Simulation summary

optB88-vdW//rev-vdW-DF2 gives CH3CHCHC(CH3)O adspecies on the Al termination of Ni2Al3(10-11) (remark: the same calculation in rev-vdW-DF2 missed its lab check) an adsorption energy (negative if bound) of -3.27 eV and a formation energy (against CH4(g), H2O(g) and H2(g)) of 2.03 eV. r²SCAN ΔSCF on r²SCAN+rVV10 geometries predicts that a C atom (bonded to 3 H and C; one of 2 alike) of intact adsorbed AlMe2(OiPr) on (0001) surface of β-Si3N4 with 6.0 F/nm² and 6.0 NH/nm² (0.67 nm⁻² coverage) (remark: its lab check passed, but had no case like this; at best metastable, as a reacted form is lower) has a core-level C 1s binding energy (from the vacuum level of the adsorbate-free surface, calibrated to one measured line) of 289.51 eV. r²SCAN+rVV10 predicts that the etch step (*Ge)GeCl3 + HF(g) → *GeH + GeCl3F(g) (HF breaking the last Ge-Ge back bond; once the site has reacted with 2 Cl2) on chlorine-passivated Ge(100)-2×1 surface with one chlorine atom on each dimer atom (simulation box with 1.28 nm² in-plane area) (remark: not checked against measurements; includes the strain of a crowded layer; may include the relief of strain in an etched pit) has a reaction energy (from the separated reactants to the separated products) of -1.34 eV. r²SCAN with half a core hole predicts that a random O atom in a-In–Ga–Zn–O with cation ratio In:Ga:Zn = 2:1:2 (without defects) (remark: such values missed their lab check; a learned potential made the glass) has a centroid of the O K-edge absorption (over 528 to 548 eV, with 1 eV broadening, calibrated to ZnO's measured peak, mean over 56 sites) of 538.73 eV, a centroid of the O K-edge absorption (over 528 to 548 eV, with 1 eV broadening, calibrated to ZnO's measured peak, lowest of 56 sites) of 538.05 eV, a centroid of the O K-edge absorption (over 528 to 548 eV, with 1 eV broadening, calibrated to ZnO's measured peak, highest of 56 sites) of 539.51 eV, a scatter (1σ) of the centroid of the O K-edge absorption (over 56 sites) of 0.35 eV and a centroid of the O K-edge absorption (over 528 to 548 eV, with 1 eV broadening, calibrated to ZnO's measured peak, mean over the 5 sites where it's bonded to 2 Ga and 1 Zn) of 539.17 eV. PBEsol on HSE06 geometries predicts that a defect pair of lanthanum substituting for zirconium and lanthanum substituting for zirconium in m-O2Zr (charge -1, spin 1/2, about C1 symmetry, nucleus: Zr with 7 O at 2.05 to 2.27 Å, 2.18 Å from the atom with the most spin) (remark: this charge is never the stable one) has a quadrupole coupling eQVzz/h of ⁹¹Zr of 24.2 MHz and a net spin on the atom (in its Voronoi cell) of -0.012 electrons. ωB97M-V//ωB97X-D3(BJ) gives the gas-phase ion-pair formation e⁻ + SbCl2(NEtMe) → SbCl2⁻ + NEtMe⁺ (rearranged) + e⁻ (remark: not checked against measurements; a ground state's spin is unsure) a thermochemical threshold energy at 0 K of 5.66 eV. PBEsol on HSE06 geometries predicts that the rhodium interstitial in 4H-CSi in P63mc, No. 186 (4H polytype, charge +2, spin 1/2, about Cs symmetry, nucleus: Si with 4 C at 1.85 to 1.94 Å, 2.65 Å from the atom with the most spin) (remark: the isotropic part lacks core polarization) has an isotropic ²⁹Si hyperfine coupling a of -21.6 MHz and an axial ²⁹Si hyperfine coupling b (A∥ = a + 2b) of -1.60 MHz. rev-vdW-DF2 predicts that RuF5 adsorbed on Al-terminated RuAl(100) precovered with 11.2 F per nm² (slab area 1.07 × 10⁻¹⁴ cm² per cell) (remark: the surface itself rearranges; the layer rearranges into a higher form than its reference, and a lower one may exist) has a net Bader charge on the adsorbate of -2.65 e, a work function change on adsorption of 0.44 eV and a highest harmonic wavenumber of the adsorbate of 600 cm-1. transition-state theory on ωB97M-V//r²SCAN+rVV10 gives the reaction O-ZnMe* + O3 → O-Zn(OOOMe)* (oxidant's insertion; following O-H* + ZnMe2 → O-ZnMe* + CH4; the grafted Zn is bonded to one O of the surface) on α-cristobalite SiO2(101) with 4.9 Q3 silanols (single Si-OH) per nm² (slab model with a 1.63 nm² lateral cell) (remark: not checked against measurements; a spin crossing wasn't calculated; its electronic state is in doubt; one determinant describes ozone poorly; the surface has already gained unpaired spins) a log10 of the rate constant of crossing the barrier in s⁻¹ (from the adsorbed state, 100 °C) of 9.6, a log10 of the rate constant of crossing the barrier in s⁻¹ (from the adsorbed state, 200 °C) of 10.1, a log10 of the rate constant of crossing the barrier in s⁻¹ (from the adsorbed state, 300 °C) of 10.5 and a log10 of the rate constant of crossing the barrier in s⁻¹ (from the adsorbed state, 400 °C) of 10.7. r²SCAN ΔSCF on r²SCAN+rVV10 geometries gives a surface O atom (bonded to 3 In, and to In of the adsorbate; 0.4 Å below the adsorbate-free surface's top heavy atom) beside the adsorbed product of the step O-InMe2* + O3 → O-InMe(CH2-OOOH)* (earlier: InMe3 binds at O-H and loses Me as CH4) on hydroxylated cubic bixbyite In2O3(111) (3.4 bridging OH/nm²) (0.56 nm⁻² coverage) (remark: its lab check passed, but had no case like this; the product may have lower forms) a core-level O 1s binding energy (from the vacuum level of the adsorbate-free surface, calibrated to one measured line) of 534.26 eV, a core-level O 1s binding-energy shift (relative to the substrate's own line) of 0.39 eV, an initial-state part of the O 1s shift (relative to the substrate's own line) of 0.34 eV and a final-state (screening) part of the O 1s shift (relative to the substrate's own line) of 0.05 eV. HISS gives a near-interface O vacancy complexed with 2 F atoms at HfO2/Ge(001) (0.4 Å into amorphous HfO2 from interface 1, the upper Ge(001) face against HfO2) (remark: one site in one model; shallow levels aren't counted; includes a wider rearrangement of the stack) a stable charge across the gap of Ge of 0.00 e. rev-vdW-DF2 gives an ordered monolayer of the alkyne C14H26 (Si-H* + R-C≡CH → Si-CH=CHR*, R = dodecyl) on Si(110) with a full monolayer of atomic H in atop positions (Γ = 3.19 molecules nm⁻², 2/cell) (remark: this kind of calculation missed its lab check; such tilts were far too large) a mean tilt of the tails from the surface normal of 56.5 degrees. r²SCAN on HSE06 geometries gives a defect pair of iron substituting for gallium and magnesium substituting for gallium in GaN (charge 0, spin 2, about Cs symmetry, nucleus: Ga with 4 N at 1.91 to 1.98 Å, 3.21 Å from the atom with the most spin, mean of 2 alike) a net spin on the atom (in its Voronoi cell) of 0.009 electrons. DFT-HSE06 predicts that the gold interstitial in rhombohedral AlLaO3 has a distance from the Au atom to its nearest neighbour, O (charge +3) of 1.95 Å, a distance from the Au atom to its nearest neighbour, O (charge +2) of 2.06 Å and a distance from the Au atom to its nearest neighbour, O (charge +1) of 1.99 Å. RPBE ΔSCF on r²SCAN+rVV10 geometries gives a W atom (in C5O5W; bonded to 5 C, and to 2 Pt of the surface) of the adsorbed product of the step W(CO)6 → W(CO)5* + CO* on pristine Pt(111) (0.94 nm⁻² coverage) (remark: its lab check passed, but had no case like this; the program warned about the relaxation's electronic state; its calibration, in a metal, may not carry over; the product may have lower forms; less sure for a transition metal in a compound) a core-level W 4f7/2 binding energy (from the Fermi level, calibrated to one measured line) of 31.11 eV. ωB97M-V//r²SCAN+rVV10 predicts that a neutral Bi atom on As's site in bare InAs(110) surface (slab model with a 1.57 nm² lateral cell) (remark: r2SCAN+rVV10 missed its lab check) has a segregation energy from the sixth atomic layer to the top atomic layer (negative if favourable) of -0.66 eV, a segregation energy from the sixth atomic layer to the second atomic layer (negative if favourable) of -0.07 eV, a segregation energy from the sixth atomic layer to the third atomic layer (negative if favourable) of -0.12 eV and a segregation energy from the sixth atomic layer to the fourth atomic layer (negative if favourable) of -0.01 eV. PBE0-D3(BJ) on r²SCAN+rVV10 geometries gives the reaction Si-N + HBr → Si-Br + H-N of one molecule with one Si-N bond in amorphous-phase Hf2Si2O5N2 (one typical 1.72 Å Si–N bond, bonded neighbours: 2 O and 2 N for the target Si, 3 Si for the outgoing N, whose back-bonds lie at 109° and 128° to the bond) (remark: a learned potential made the glass; the molecule splits at another bond first; the attacked bond doesn't fully break) a computed gap of the cell at Γ (in the product) of 5.03 eV. ωB97M-V/SMD//B3LYP-D4 gives the breaking of the Si–N bond of SiF2-NH by a water molecule with the aid of H3PO4 in aqueous medium (silicon nitride modeled as the ring cluster SiF2NH(SiH2NH)2) (plus 3 explicit H2O, etchant conc. 1 M, proceeding associatively) (remark: this method missed its lab check) an electronic energy of the reactant complex relative to the separated reactants of -32.9 kJ/mol, an electronic energy of the first intermediate relative to the separated reactants (adduct) of -46.6 kJ/mol, an electronic energy of the second transition state relative to the separated reactants (H transfer) of -36.0 kJ/mol, an electronic energy of the second intermediate relative to the separated reactants (adduct) of -72.1 kJ/mol, an electronic energy of the third transition state relative to the separated reactants (Si-O forms) of -39.5 kJ/mol and an electronic energy of the third intermediate relative to the separated reactants (adduct) of -81.4 kJ/mol. HSE06 on r²SCAN geometries gives C on an interstitial site at the 90° Lomer dislocation in C in Fd-3m, No. 227 (Burgers vector 1/2⟨110⟩, line along ⟨110⟩, glide plane (001), core structure: 5/7 ring, one defect per 10.1 Å of line) (remark: the same calculation in r2SCAN missed its lab check in Si; the crystal between the cell's cores is strongly sheared) a binding energy to the dislocation (positive if they attract, charge 0) of 6.23 eV, a binding energy to the dislocation (positive if they attract, charge +1) of 5.71 eV and a binding energy to the dislocation (positive if they attract, charge -1) of 7.39 eV. r²SCAN ΔSCF on r²SCAN+rVV10 geometries gives a C atom (in C5H4; bonded to H and 2 C, and to 2 W of the surface; one of 2 alike) of the adsorbed product of the step C5H5* → C5H4* + H* (earlier: Cp is adsorbed alone) on bare W(110) (coverage 0.88 per nm²) (remark: its lab check passed, but had no case like this; the product may have lower forms) a core-level C 1s binding energy (from the Fermi level, calibrated to one measured line) of 284.81 eV. rev-vdW-DF2 gives CH3O on PF3/Rh(111) at a precoverage of 3.0 PF3/nm² (slab area 1.01 × 10⁻¹⁴ cm² per cell) (remark: this method missed its lab check on clean surfaces) a formation energy (against CH4(g), H2O(g) and H2(g)) of 0.79 eV and a change in adsorption energy from the clean surface (positive if weaker) of -0.04 eV. DFT-r2SCAN predicts that a Zn atom (bonded to 3 O; to 4 O without the defect; 1.44 Å from the defect) at an O vacancy (charge 0; the missing O was bonded to 2 In and 2 Zn; nearest metals Zn at 1.4 Å, Zn at 1.5 Å, In at 2.4 Å, In at 2.6 Å and Zn at 3.6 Å) in amorphous In-Ga-Zn oxide (In:Ga:Zn = 3:1:1) (remark: not checked against measurements; a learned potential made the glass; with the core hole its sign may differ) has an initial-state Zn 1s binding-energy shift (relative to its element's mean in the defect-free film) of 0.96 eV and an initial-state Zn 1s binding-energy shift (relative to the same atom without the defect) of 0.84 eV. DFT-r2SCAN predicts that a Ga atom (bonded to 4 O; 3.81 Å from the defect) at an O vacancy holding two H (charge +2; as one H on metal and a hydroxyl; the missing O was bonded to 1 Ga and 2 Zn; nearest metals Ga at 1.9 Å, Zn at 2.0 Å, Zn at 2.5 Å, Ga at 3.3 Å and Zn at 3.4 Å) in a-In–Ga–Zn–O with cation ratio In:Ga:Zn = 1:1:2 (remark: not checked against measurements; a learned potential made the glass; without the cell's charged background, about 0.2 eV higher per unit of positive charge; with the core hole its sign may differ) has an initial-state Ga 1s binding-energy shift (relative to its element's mean in the defect-free film) of 0.08 eV and an initial-state Ga 1s binding-energy shift (relative to the same atom without the defect) of 0.11 eV. DFT-HSE06 gives rhenium substituting for yttrium in orthorhombic F3Y (remark: this charge state isn't settled) a distance from the Re atom to its nearest neighbour, F (charge -3) of 2.04 Å, a displacement of the Re atom from the lattice site (charge -3) of 1.24 Å, a distance from the Re atom to its nearest neighbour, F (charge -4) of 2.09 Å and a displacement of the Re atom from the lattice site (charge -4) of 1.28 Å. RPBE gives one adsorbed zinc atom at a step with a triangular microfacet (B type) on the (111) surface of gold (remark: the same calculation in r2SCAN+rVV10 missed its lab check on barriers) a hopping barrier on the upper terrace of 0.096 eV, a hopping barrier along the step's foot of 0.062 eV, a barrier for descending the step by a hop, from its upper edge of 0.101 eV, a Ehrlich-Schwoebel barrier by a hop (descent saddle less terrace saddle) of -0.093 eV, a barrier for descending the step by exchange, from its upper edge of 0.134 eV and a Ehrlich-Schwoebel barrier by exchange (descent saddle less terrace saddle) of -0.060 eV. DFT-HSE06 predicts that a defect pair of a silicon-on-hafnium antisite and a silicon-on-hafnium antisite in HfO4Si in I41/amd, No. 141 (charge +3, spin 3/2, about C1 symmetry, nucleus: O with 1 Si at 1.70 Å and 1 Hf at 2.36 Å, with the most spin) has an isotropic ¹⁷O hyperfine coupling a of -14.1 MHz, an axial ¹⁷O hyperfine coupling b (A∥ = a + 2b) of -43.4 MHz, a quadrupole coupling eQVzz/h of ¹⁷O of -14.9 MHz, a field-gradient asymmetry η of 0.34, a net spin on the atom (in its Voronoi cell) of 0.894 electrons and a net s spin on the atom (in its PAW sphere) of 0.012 electrons. LAK with a full core hole on r²SCAN geometries predicts that an O atom (neighbours Ga at 1.86 Å (which has 4 O), Ga at 1.92 Å (5 O), In at 2.05 Å (5 O)) in amorphous In-Ga oxide (In:Ga = 1:5) (defect-free, quenched sample 1, 1 eV broadening, energy scale calibrated to ZnO's measured peak) (remark: such values missed their lab check; a learned potential made the glass) has an onset of the O K-edge absorption (where the cross-section reaches 0.25 Mb) of 531.94 eV, a centroid of the O K-edge absorption (over 528 to 548 eV) of 538.91 eV, a peak energy of the O K-edge absorption (1st of 4 peaks) of 533.1 eV, a peak energy of the O K-edge absorption (2nd of 4 peaks) of 536.0 eV, a peak energy of the O K-edge absorption (3rd of 4 peaks) of 537.6 eV and a peak energy of the O K-edge absorption (4th of 4 peaks) of 543.6 eV. DFT-r2SCAN gives polar orthorhombic (Pca21) Hf0.5Zr0.5O2 with Ca on 6.25% of the cation sites and compensating vacancies on 3.12% of the O sites ((111) film at +2% biaxial strain, one quasi-random Hf15Zr15Ca2O62 cell, uniform polarization reversal with the polar and spacer layers swapping roles) (remark: not checked against measurements) a switching barrier of 32.6 meV per formula unit, an energy of the reversed state relative to the start, with the dopants left in place of 25.6 meV per formula unit and a spontaneous polarization (half the charge switched along c) of 36.4 μC/cm². PBE0-D3(BJ)/SMD//B3LYP-D4 predicts that H2O2-induced Ti–N bond breaking without O–O dissociation at an oxidized titanium nitride surface in water (cluster model: Ti(OH)3-NH2) (3 extra explicit H2O, [etchant] = 1 M, incoming ligand coordinates to the metal first) (remark: this method missed its lab check; includes the metal's uptake of water; the metal may hold too few waters) has a Gibbs energy of the reactant complex relative to the separated reactants (25 °C) of -1.4 kJ/mol, a Gibbs energy of the first intermediate relative to the separated reactants (with the bond whole and a new group other than water on the metal, 25 °C) of -1.0 kJ/mol, a Gibbs energy of the second transition state relative to the separated reactants (2 H transfers, 25 °C) of 19.0 kJ/mol and a Gibbs energy of the fourth transition state relative to the separated reactants (Ti-N breaks, 25 °C) of -8.8 kJ/mol. ωB97X-D3(BJ) gives the transition state of the gas-phase protolysis Sc(Me-amd)Cp2 + N2H4 → Sc(Me-amd)(NH2NH)Cp + CpH (singlet path; Me-amd: N,N'-dimethylacetamidinate) a H-C distance (forming bond) of 1.29 Å and a H-C Mayer bond order (forming bond) of 0.61. r²SCAN + T-matrix and Boltzmann transport gives hafnium substituting for indium in InN (direction-averaged, q = +1, n_def = 1e20 cm⁻³, carrier-phonon scattering not included) (remark: this method missed its lab check on dopants that give free carriers; the defect's scattering is probably a little low) a lattice thermal conductivity at 300 K (free paths limited by boundaries to 20 nm) of 11.7 W/(m K), a lattice thermal conductivity at 300 K (free paths limited by boundaries to 100 nm) of 31.0 W/(m K) and a lattice thermal conductivity at 300 K (free paths limited by boundaries to 1000 nm) of 64.5 W/(m K). r²SCAN on HSE06 geometries predicts that a defect pair of silver substituting for zinc and nitrogen substituting for oxygen in OZn (q = +2, S = 1, approx. Cs point group) (remark: such values missed their lab check; not corrected for spin contamination) has a zero-field splitting D (spin-spin part only) of 26604 MHz and a size of the zero-field splitting E (spin-spin part only) of 639 MHz.